Within HSE06, in-layer S_int in 2H-WS₂ (free-standing monolayer, εxx = εyy = +4%) (remark: the same atoms are lower as another defect; not checked against measurements) is found to have a binding energy of the free neutral atom to the sheet (positive if bound) of -1.97 eV. Within r²SCAN+rVV10, an adatom of Mo on free-standing monolayer 1T-PtS2 (remark: the same atoms are lower as another defect; not checked against measurements) is found to have a binding energy of the free neutral atom to the sheet (positive if bound) of 3.15 eV. Within r²SCAN+rVV10, an adatom of F on free-standing monolayer 1T-ZrS2 (remark: depends on the cell's size; not checked against measurements) is found to have a binding energy of the free neutral atom to the sheet (positive if bound) of 2.56 eV. Within HSE06, in-layer S_int in 2H-MoS₂ (free-standing monolayer, εxx = εyy = +2%) (remark: the same atoms are lower as another defect; not checked against measurements) is found to have a binding energy of the free neutral atom to the sheet (positive if bound) of -2.71 eV. Within HSE06, free-standing GaSe monolayer with an Bi adatom (remark: not checked against measurements) is found to have a binding energy of the free neutral atom to the sheet (positive if bound) of 0.04 eV. free-standing 2H-WSe₂ monolayer with an adsorbed Pt atom was studied in HSE06 (remark: not checked against measurements), where its binding energy of the free neutral atom to the sheet (positive if bound) equals 1.94 eV. interstitial Se inside the layer in free-standing monolayer MoSSe (Janus 2H) was studied in r²SCAN+rVV10 (remark: the same atoms are lower as another defect; not checked against measurements), where its binding energy of the free neutral atom to the sheet (positive if bound) equals -3.52 eV. free-standing InSe monolayer with an Sb adatom was studied in r²SCAN+rVV10 (remark: not checked against measurements), where its binding energy of the free neutral atom to the sheet (positive if bound) equals 0.24 eV. the intralayer interstitial S_i in unsupported monolayer GaS was studied in HSE06 (remark: not checked against measurements), where its binding energy of the free neutral atom to the sheet (positive if bound) equals 2.56 eV. the intralayer interstitial Si_i in unsupported monolayer MoSi₂N₄ was studied in rev-vdW-DF2 (remark: the same atoms are lower as another defect; not checked against measurements), where its binding energy of the free neutral atom to the sheet (positive if bound) equals -2.86 eV. Within HSE06, interstitial platinum within the layer of free-standing single-layer 1T-PtSe₂ (remark: the same atoms are lower as another defect; not checked against measurements) is found to have a binding energy of the free neutral atom to the sheet (positive if bound) of 2.09 eV. Within HSE06, an adatom of Se on free-standing monolayer PdSe2 (pentagonal) (remark: depends on the cell's size; not checked against measurements) is found to have a binding energy of the free neutral atom to the sheet (positive if bound) of 1.62 eV. Within HSE06, carbon adatom on free-standing single-layer 1T-HfS₂ (remark: the same atoms are lower as another defect; not checked against measurements) is found to have a binding energy of the free neutral atom to the sheet (positive if bound) of 3.17 eV. free-standing 2H-MoSe₂ monolayer with an adsorbed Cl atom was studied in r²SCAN+rVV10 (remark: not checked against measurements), where its binding energy of the free neutral atom to the sheet (positive if bound) equals 1.02 eV. Within rev-vdW-DF2, an adatom of N on free-standing monolayer h-BN (remark: not checked against measurements) is found to have a binding energy of the free neutral atom to the sheet (positive if bound) of 0.54 eV. an extra W atom on the S side of free-standing Janus monolayer WSSe in the 2H phase was studied in r²SCAN+rVV10 (remark: the same atoms are lower as another defect; not checked against measurements), where its binding energy of the free neutral atom to the sheet (positive if bound) equals 2.20 eV. Within HSE06, Sb adsorbed on a freestanding phosphorene monolayer (remark: not checked against measurements) is found to have a binding energy of the free neutral atom to the sheet (positive if bound) of 0.56 eV. Within HSE06, free-standing 2H-MoTe₂ monolayer with an adsorbed Sb atom (remark: not checked against measurements) is found to have a binding energy of the free neutral atom to the sheet (positive if bound) of 0.08 eV. an adatom of Ag on free-standing monolayer 1T-SnS2 was studied in HSE06 (remark: depends on the cell's size; not checked against measurements), where its binding energy of the free neutral atom to the sheet (positive if bound) equals 1.19 eV. Within r²SCAN+rVV10, an adatom of Al on free-standing monolayer 1T-HfSe2 (remark: depends on the cell's size; not checked against measurements) is found to have a binding energy of the free neutral atom to the sheet (positive if bound) of 2.31 eV. an adatom of Ti on free-standing monolayer arsenene (buckled honeycomb) was studied in HSE06 (remark: depends on the cell's size; not checked against measurements), where its binding energy of the free neutral atom to the sheet (positive if bound) equals 3.12 eV. Au_ad on free-standing ML β-Sb was studied in rev-vdW-DF2 (remark: depends on the cell's size; not checked against measurements), where its binding energy of the free neutral atom to the sheet (positive if bound) equals 2.00 eV. Within r²SCAN+rVV10, free-standing BiOCl monolayer with an O adatom (remark: the same atoms are lower as another defect; not checked against measurements) is found to have a binding energy of the free neutral atom to the sheet (positive if bound) of 0.45 eV. Within rev-vdW-DF2, an adatom of Ga on free-standing monolayer GaTe (remark: not checked against measurements) is found to have a binding energy of the free neutral atom to the sheet (positive if bound) of 1.30 eV.